Computed values

the gas-phase dissociative electron attachment e⁻ + W(C6H6)(CO)3 → W(C6H6)(CO)2⁻ + CO was studied in PBE0-D3(BJ)//ωB97X-D3(BJ) (remark: not checked against measurements), where its thermochemical threshold energy at 0 K equals 1.31 eV.